First-principles data

Compound & Space group & Theory & Volume [Å³ per atom] \\
\hline
tetragonal silver tin antimonide Ag$_{4}$SnSb & P4/mmm & AM05 & 19 \\